H interstitial defect in amorphous InGaZnO4, 168-atom supercell, sample 8 | HSE06 + transition-state theory with r2SCAN prefactors (remark: a learned potential made the glass; the activation energy is too high, to judge by measurements; corrected for the glass's own relaxation) | log₁₀ D_q (cm² s⁻¹), q = +1, at 100 °C: -18.9 | log₁₀ D_q (cm² s⁻¹), q = +1, at 200 °C: -15.3
H interstitial in amorphous In-Hf-Zn-O (In:Hf:Zn = 3:1:2), 145-atom supercell, sample 5 | r2SCAN + transition-state theory (remark: a learned potential made the glass; the activation energy is too high, to judge by measurements on In-Ga-Zn oxides) | log₁₀ D_q (cm² s⁻¹), q = +1, at 100 °C: -19.1 | log₁₀ D_q (cm² s⁻¹), q = +1, at 200 °C: -15.4 | log₁₀ D_q (cm² s⁻¹), q = +1, at 300 °C: -13.0 | log₁₀ D_q (cm² s⁻¹), q = +1, at 400 °C: -11.3